First-principles data

With ωB97X-D3(BJ), we obtain for gaseous SnMe3Ph (name: trimethyl(phenyl)tin) a zero-point energy of 5.437 eV. Calculations on gaseous Si(NMe2)3(OMe)⁺ (doublet, cation of: tris(dimethylamino)(methoxy)silane) with ωB97X-D3(BJ) yield a zero-point energy of 7.985 eV. Calculations on gaseous Nb(OMe)2⁻ (triplet, anion of: dimethoxoniobium) with ωB97X-D3(BJ) yield a zero-point energy of 2.230 eV. Calculations on gaseous TiCp(NH2)⁺ (doublet, cation of: amido(cyclopentadienyl)titanium) with ωB97X-D3(BJ) yield a zero-point energy of 2.976 eV. Calculations on gaseous MoS (name: molybdenum monosulfide) with ωB97X-D3(BJ) yield a zero-point energy of 0.032 eV and a harmonic wavenumber of 522 cm-1. Calculations on gaseous ZrCl3(NEt2)⁻ (doublet, anion of: trichloro(diethylamido)zirconium) with ωB97X-D3(BJ) yield a zero-point energy of 3.849 eV. With ωB97X-D3(BJ), we obtain for gaseous MoCp2(OMe)⁻ (singlet, anion of: bis(cyclopentadienyl)(methoxo)molybdenum) a zero-point energy of 5.686 eV. Calculations on gaseous AlMe(OSiH3)⁺ (singlet, cation of: methyl(siloxo)aluminium) with ωB97X-D3(BJ) yield a zero-point energy of 1.812 eV. With ωB97X-D3(BJ), we obtain for gaseous BMe2(OSiMe3)⁺ (doublet, cation of: dimethyl(trimethylsiloxy)borane) a zero-point energy of 5.209 eV. With ωB97X-D3(BJ), we obtain for gaseous InF(OH)⁻ (singlet, anion of: fluoro(hydroxo)indium) a zero-point energy of 0.370 eV. With ωB97X-D3(BJ), we obtain for gaseous ReH4 (name: rhenium tetrahydride) a zero-point energy of 0.725 eV, a lowest harmonic wavenumber of 424 cm-1 and a highest harmonic wavenumber of 2186 cm-1. Calculations on gaseous (CF3CO)2O⁻ (doublet, anion of: trifluoroacetic anhydride) with ωB97X-D3(BJ) yield a zero-point energy of 1.372 eV. Calculations on gaseous SiH2(NH2)2⁺ (doublet, cation of: diaminosilane) with ωB97X-D3(BJ) yield a zero-point energy of 1.892 eV. With ωB97X-D3(BJ), we obtain for gaseous HfMe(NMe2) (name: (dimethylamido)(methyl)hafnium) a zero-point energy of 3.142 eV. Calculations on gaseous RuO(OH) (name: hydroxooxoruthenium) with ωB97X-D3(BJ) (remark: a ground state's spin is unsure) yield a zero-point energy of 0.426 eV. Calculations on gaseous MoCp2(NH2) (name: amidobis(cyclopentadienyl)molybdenum) with ωB97X-D3(BJ) yield a zero-point energy of 5.325 eV. Calculations on gaseous Ta(tBu)Cl4⁺ (doublet, cation of: (tert-butyl)tetrachlorotantalum) with ωB97X-D3(BJ) yield a zero-point energy of 3.441 eV. Calculations on gaseous CFCl⁺ (doublet, cation of: chlorofluoromethylene) with ωB97X-D3(BJ) yield a zero-point energy of 0.186 eV. Calculations on gaseous GaO⁺ (triplet, cation of: gallium monoxide) with ωB97X-D3(BJ) yield a zero-point energy of 0.029 eV and a harmonic wavenumber of 463 cm-1. Calculations on gaseous Mo(CO)2(NO) (name: dicarbonyl(nitrosyl)molybdenum) with ωB97X-D3(BJ) yield a zero-point energy of 0.644 eV, a lowest harmonic wavenumber of 70 cm-1 and a highest harmonic wavenumber of 2094 cm-1. With ωB97X-D3(BJ), we obtain for gaseous InMe(NH3) (name: ammine(methyl)indium) a zero-point energy of 1.924 eV. Calculations on gaseous HfCp(OMe)⁻ (doublet, anion of: (cyclopentadienyl)(methoxo)hafnium) with ωB97X-D3(BJ) yield a zero-point energy of 3.352 eV. Calculations on gaseous BH(NEt2)⁻ (singlet, anion of: (diethylamido)hydridoboron) with ωB97X-D3(BJ) (remark: the ion is at best metastable) yield a zero-point energy of 4.063 eV. Calculations on gaseous TiHCl2⁺ (singlet, cation of: dichlorohydridotitanium) with ωB97X-D3(BJ) (remark: a ground state's spin is unsure) yield a zero-point energy of 0.256 eV. Calculations on gaseous BF(OH2)⁺ (doublet, cation of: aquafluoroboron) with ωB97X-D3(BJ) yield a zero-point energy of 0.832 eV, a lowest harmonic wavenumber of 348 cm-1 and a highest harmonic wavenumber of 3718 cm-1. Calculations on gaseous SiH2F⁺ (singlet, cation of: fluorosilyl radical) with ωB97X-D3(BJ) yield a zero-point energy of 0.506 eV. Calculations on gaseous SO(OH) (name: hydroxooxosulfur) with ωB97X-D3(BJ) yield a zero-point energy of 0.461 eV. Calculations on gaseous Cu(OiPr)⁺ (doublet, cation of: isopropoxocopper) with ωB97X-D3(BJ) yield a zero-point energy of 2.620 eV. Calculations on gaseous Rh(NMe2)⁻ (doublet, anion of: (dimethylamido)rhodium) with ωB97X-D3(BJ) yield a zero-point energy of 2.166 eV. With ωB97X-D3(BJ), we obtain for gaseous RhCl(PF3) (name: chloro(trifluorophosphine)rhodium) (remark: a ground state's spin is unsure) a zero-point energy of 0.317 eV, a lowest harmonic wavenumber of 49 cm-1 and a highest harmonic wavenumber of 921 cm-1. Calculations on gaseous IrF(CO)2⁺ (doublet, cation of: dicarbonylfluoroiridium) with ωB97X-D3(BJ) yield a zero-point energy of 0.524 eV, a lowest harmonic wavenumber of 71 cm-1 and a highest harmonic wavenumber of 2311 cm-1. Calculations on gaseous GaMe(OAc)⁺ (singlet, cation of: (acetato)(methyl)gallium) with ωB97X-D3(BJ) yield a zero-point energy of 2.407 eV.